DFT results

[HSE06, on the structure from r²SCAN] Li2O2 in P-6: HSE06 electronic dielectric constant = 2.69